Simulation summary

## Ga4AlPAs4 (I-4m2)
MACE-MPA-0 (machine-learned potential) results
elastic constant C44: 48.67 GPa
Poisson's ratio (Hill average): 0.282
Vickers hardness (empirical estimate): 5.574 GPa
longitudinal speed of sound in a polycrystal: 5.146 km/s
transverse speed of sound in a polycrystal: 2.836 km/s
elastic Debye temperature: 330.7 K

## Al2NP (R3m)
DFT (PBEsol) results
elastic constant C44: 48.26 GPa
Poisson's ratio (Hill average): 0.322
Vickers hardness (empirical estimate): 6.799 GPa
longitudinal speed of sound in a polycrystal: 7.890 km/s
transverse speed of sound in a polycrystal: 4.047 km/s
elastic Debye temperature: 547.9 K